DFT results

With PBEsol, we obtain for the (110) surface of MgAg2La in Fm-3m (5.0 Å film) a surface energy of 0.9 J/m^2. When HfO2 (phase not stated) is measured, the electron affinity is 2.5 eV. Calculations on a (001) slab of baddeleyite-type HfO₂ (7.9 Å thick film) with r2SCAN yield an EA of 2.7 eV.